DFT results

amorphous Al2O3 with 7.2 OH per nm², surface Al atom (bonded to 3 O, and to O of the adsorbate; 1.5 Å below the adsorbate-free surface's top heavy atom) beside intact adsorbed Ti(OiPr)4, coverage 0.45 per nm²; r²SCAN ΔSCF on r²SCAN+rVV10 geometries (remark: its lab check passed, but had no case like this; one small patch, and a learned potential made the glass; the surface is metastable, as it has a lower form; its calibration, in a metal, may not carry over; a bond of the surface opens); Al 2p3/2 BE (vs. E_vac of the adsorbate-free surface, one-point calibration to experiment): 79.56 eV
bare AlN(10-10), surface Al atom (bonded to 3 N, and to O of the adsorbate; level with the adsorbate-free surface's top heavy atom) beside reacted AlMe2(OiPr) (split into C4H10AlO (on Al and N) and CH3 (on Al)), coverage 0.59 per nm²; HSE06 ΔSCF on r²SCAN+rVV10 geometries (remark: its lab check passed, but had no case like this; its calibration, in a metal, may not carry over; other products may be lower); Al 2p3/2 BE (vs. E_vac of the adsorbate-free surface, one-point calibration to experiment): 77.86 eV
bare Al(111) surface, surface Al atom (bonded to 8 Al, and to O of the adsorbate; 0.2 Å above the adsorbate-free surface's top heavy atom; one of 2 alike) beside reacted RuO4 (split into O3Ru (on Al) and O (on Al)), coverage 0.91 per nm²; RPBE ΔSCF on r²SCAN+rVV10 geometries (remark: its lab check passed, but had no case like this; other products may be lower); Al 2p3/2 core-level binding energy relative to EF (calibrated against one experimental peak): 73.15 eV; XPS chemical shift of Al 2p3/2 from the substrate component: 0.50 eV